1. SiO$_{2}$(101) (α-cristobalite, 4.9 single silanols/nm²), reaction O-GaEt2* + H → O-GaEt(CH2CH2)* + H2 (hydrogen abstraction by a radical; following O-H* + GaEt3 → O-GaEt2* + C2H6; the grafted Ga is bonded to one O and one OH of the surface), lateral cell size 1.63 nm²: r2SCAN+rVV10 slab HOMO energy vs. vacuum before reaction -6.14 eV, E$_{LUMO}$ − E$_{vac}$ of the slab before reaction -1.47 eV, μ$_{z}$(TS) − μ$_{z}$(initial surface) per cell with z pointing out of the surface -0.15 e Å